DFT results

Crystal  Symmetry  Case  Theory  Result
AgAlSeS  I212121  -  r2SCAN+rVV10  crystallographic density D_x 4.54 g/cm^3; energy relative to competing phases 4 meV atom⁻¹; cohesive energy per atom 3.97 eV atom⁻¹
titanium cobalt silicide Ti4Co7Si6  Im-3m  -  r2SCAN with the coupling to phonons  Sommerfeld coefficient γ (r2SCAN, SOC-corrected where applicable) 32.62 mJ/(mol K²)
2H beta-gallium selenide  -  temperature: 600, carriers: electrons, doping: 19  r2SCAN  AMSET n-type PF_best/PF_worst at 600 K and the optimal doping for the best axis 1.4; maximum figure of merit zT under electron doping at 600 K using an assumed lattice thermal conductivity 1.05; electron DP constant 3.1 eV; electronic relative permittivity ε_el provided to AMSET 6.8
potassium tetrafluoropalladate(II) (K2PdF4)  C2/m  -  the Bethe-Salpeter equation for an X-ray absorption spectrum (on r2SCAN's bands)  BSE-calculated cross-section σ at the first peak of the fluorine K-edge NEXAFS spectrum 1.30 Mb